DFT results

| Crystal | Symmetry | System | Functional | Remark | Equilibrium activation energy for diffusion by the Ta vacancy mechanism, relative to its most stable site (Ta-rich limit) [eV] | Equilibrium activation energy for diffusion by the Ta vacancy mechanism, relative to its most stable site (N-rich limit) [eV] |
|---|---|---|---|---|---|---|
| Ta$_2$N (tantalum heminitride) | P$\bar{3}$1m, trigonal | solute Hf atoms, chemical potentials bounded by the elemental phases or spontaneous vacancy formation, competing compounds not considered | optB86b-vdW on r2SCAN geometries | the same calculation in r2SCAN missed its lab check | 6.22 | 4.67 |
| TaN | P-6m2 | dissolved Os, rich limits set by the pure elements or spontaneous vacancies, ignoring other compounds | optB86b-vdW on r2SCAN geometries | the same calculation in r2SCAN missed its lab check | 6.25 | 3.58 |